First-principles data

r²SCAN predicts that F occupying the oxygen site in underdense a-InGaZnO4 (ρ = 4.75 g cm⁻³) (averaged over sites) (remark: a learned potential made the glass; not checked against measurements; some of its traps are shallow in r2SCAN, and may ionise in a larger cell) has a (-/+) CTL below the CBM of -0.50 eV.